DFT results

| Compound | Case | Method | Maximum first-shell bond length around iron [Å] | Relative volume variation [%] |
|---|---|---|---|---|
| marcasite FeS$_{2}$ | under an applied pressure of 10 GPa | DFT (PBEsol) | 2.177 | -4.982 |